Simulation summary

At the HSE06 on r2SCAN geometries level, an In atom (bonded to 5 O at 2.06 to 2.23 Å) in amorphous InGaZnO4 (cooled at 3 K/ps) (defect-free, quenched sample 2) (remark: such values missed their lab check, which had only other elements; a learned potential made the glass; the sign means little, as η is near 1) shows a quadrupole coupling C_Q of ¹¹⁵In of 250 MHz.